Simulation summary

| Compound | Case | Theory | Si–N(leaving group) distance [Å] |
|---|---|---|---|
| the third intermediate in the aqueous cleavage of the Si-N bond of Si(NH2)(OH)2-NHSiH3 (a cluster model of silicon nitride) by water (helped by NH3) | 3 further explicit waters, etchant at 1 mol/L, associative path; at this point: adduct | B3LYP-D4/C-PCM | 1.968 |